At the PBE+D3(BJ) level, monoclinic IrCuAs$_2$I$_2$ in No. 14 (at p = 4 GPa) shows a density of states within about 0.4 eV of the Fermi energy of 0.455 states/eV per atom.
According to GGA-PBE, HfVN2 in P4/mmm (no spin) has a density of states within about 0.4 eV of the Fermi energy of 0.727 states/eV per atom.
According to revTPSS, CdMnTe2 in Pmmm (+3.6% shear strain between [010] and [100]) (remark: doubtful) has a density of states within about 0.4 eV of the Fermi energy of 0.185 states/eV per atom.
According to GGA-PBEsol, cubic Fe$_{13}$Si$_3$ in No. 221 has a density of states within about 0.4 eV of the Fermi energy of 0.879 states/eV per atom, a spin polarization near E$_F$ of 12.38 % and a maximum site-projected spin moment of 2.403 μ_B.
According to rSCAN, trigonal NiMoAl$_{10}$ in No. 149 ((0001) in-plane biaxial strain of -1.5%) has a density of states within about 0.4 eV of the Fermi energy of 0.469 states/eV per atom.
According to GGA-PBE, orthorhombic HfZr$_3$Si$_4$ in No. 51 has a density of states within about 0.4 eV of the Fermi energy of 0.489 states/eV per atom.
According to GGA-PBE, hexagonal TiCd$_2$ in No. 194 (using the TiZn$_2$ cell parameters) (remark: doubtful) has a density of states within about 0.4 eV of the Fermi energy of 0.689 states/eV per atom and a maximum site-projected spin moment of 0.796 μ_B.
According to LAK, cubic rubidium copper trifluoride (using the RbMnF$_3$ cell parameters) has a density of states within about 0.4 eV of the Fermi energy of 0.407 states/eV per atom.
According to AM05, monoclinic HfZrN in No. 6 has a density of states within about 0.4 eV of the Fermi energy of 0.468 states/eV per atom.
At the GGA-PBEsol level, orthorhombic Y$_2$In$_3$GaP$_6$ in No. 25 (at p = 4 GPa) shows a density of states within about 0.4 eV of the Fermi energy of 0.329 states/eV per atom.
According to GGA-PBEsol, hexagonal Ru$_4$GeV in No. 174 has a density of states within about 0.4 eV of the Fermi energy of 0.816 states/eV per atom.
According to GGA-PBEsol, monoclinic Sb$_4$SeS in No. 7 (using the Bi$_4$SeS cell parameters) has a density of states within about 0.4 eV of the Fermi energy of 0.490 states/eV per atom.